First-principles data

formula & system & method & remark & result \\
\hline
an adlayer of CH3O on Si-terminated hexagonal MoSi2(10-11) & 1.07 nm² cell & rev-vdW-DF2 & the surface itself rearranges; at best metastable in rev-vdW-DF2 & φ (coverage 9.4 nm⁻²) 2.74 eV; average Bader charge per adsorbate at a coverage of 9.4 nm⁻² -0.84 e \\
gaseous Mo(EtCp)⁻ & septet, anion of: (ethylcyclopentadienyl)molybdenum & ωB97X-D3(BJ) & - & zero-point vibrational energy 3.769 eV \\